crystal; symmetry; system; functional; result
SnPb₃SeTe₂S; Pmm2, #25; Pmm2 order with 62% unlike pairs; r²SCAN; theoretical band gap 0.31 eV
BiPd₁₂Y₂Sb; I4/mmm, #139; -; r²SCAN; energy of formation -0.58 eV per atom